DFT results

Formula & Space group & System & Theory & Remark & Result & experimental value \\
\hline
WFe2Ni & P4/mmm & at 7.5 GPa & r²SCAN & - & lowest Γ-point phonon frequency excluding acoustic modes (imaginary reported as negative) 167.1 cm-1 & - \\
Ir₂CuZn & No. 99 & - & HSE & - & c13 152.2 GPa; c33 205.8 GPa; c44 108.3 GPa; ν_VRH 0.281; polycrystalline P-wave velocity 4.591 km s⁻¹; S-wave velocity of the polycrystalline material 2.532 km s⁻¹ & - \\
GaAl2As3 & P3m1 & - & TASK & - & theoretical band gap E_g 2.2 eV & - \\
TaRhAuMn & No. 119 & - & MN15-L & - & DOS near E_F (about ±0.4 eV) 0.450 states/eV per atom; maximum spin magnetic moment on a single atom 4.005 μB & - \\
ZrRhNiCu & No. 47 & - & MACE-MPA-0 (machine-learned potential) & - & formation energy -0.5 eV/atom & - \\
SrMgZnGa₂ & No. 119 & at 1 GPa & WC & - & cell volume per atom 21 Å³/atom & - \\
Mn3HgTe4 & P1 & +3% uniaxial strain along [010] & r²SCAN & - & a 4.455 Å; lattice constant b 7.618 Å; unit-cell edge length c 7.719 Å; volumetric mass density 5.551 g/cm^3; average nearest-neighbor distance 2.750 Å; shortest Hg–neighbor distance in the first coordination shell 2.846 Å & - \\
LaSnSiSb & Pmmm & - & HSE & - & theoretical band gap E_g 0.0 eV & - \\
LuGeS & No. 129 & - & HSE & - & formation energy -1.4 eV/atom & - \\
TiNbCSi & Pmm2 & - & r2SCAN+SOC & doubtful: it includes the strain energy of another functional's geometry & formation energy -0.3 eV/atom & - \\
ZrSiO₄ & No. 119 & - & HSE & - & formation energy -3.2 eV/atom & ZrSiO4 (zircon, I41/amd): formation enthalpy = -2033.4 kJ/mol (298 K) \\
HgMg₃Te₄ & No. 38 & -2% uniaxial strain along [001] & DFT-LDA & - & cell volume per atom 33 Å³/atom & - \\
Zr3Ga & Pm-3n & - & DFT-LDA & - & formation energy -0.4 eV/atom & - \\
Sr₂CN₂F₂ & No. 164 & - & r²SCAN & - & cell volume per atom 17 Å³/atom & - \\
NaGeP & No. 160 & - & GGA-PBEsol & - & elastic-constant Debye temperature T_D 346.0 K & - \\
TiWC & No. 31 & - & r2SCAN+SOC & - & cell volume per atom 12 Å³/atom & - \\